[HSE06 on r2SCAN geometries] reduced-density amorphous InGaZnO₄ (ρ = 4.75 g cm⁻³), O atom (bonded to 2 In and 1 Zn; 2.41 Å from the defect) at an O vacancy holding two H (charge +2; as one H on metal and a hydroxyl; the missing O was bonded to 2 In and 1 Ga; nearest metals Ga at 1.7 Å, In at 2.0 Å, In at 2.3 Å, In at 3.6 Å and Zn at 4.6 Å) (remark: such values missed their lab check; a learned potential made the glass): ¹⁷O quadrupole coupling constant (C_Q) = 7.11 MHz